tetragonal Zr2SiAsPo2 (space group P-4m2)
functional: r2SCAN
average volume per atom: 25.5 A^3/atom

cubic Fe11Si5 (space group Pm-3m)
functional: r2SCAN
average volume per atom: 10.6 A^3/atom

hexagonal Zn3Pt2Y (space group P6/mmm)
functional: r2SCAN
average volume per atom: 17.0 A^3/atom

monoclinic PdBa4 (space group P2/m)
functional: r²SCAN+rVV10
average volume per atom: 52.5 A^3/atom

CsNi2As2 (space group C2/m)
functional: r2SCAN
average volume per atom: 23.2 A^3/atom

monoclinic HoICl2 (space group C2/m)
functional: r²SCAN+D4
average volume per atom: 34.7 A^3/atom

orthorhombic Mg16O17 (space group Pmmm), nonmagnetic calculation
functional: r2SCAN
average volume per atom: 9.4 A^3/atom

trigonal MoBa24Te15O72 (space group P3m1)
functional: r2SCAN
average volume per atom: 15.3 A^3/atom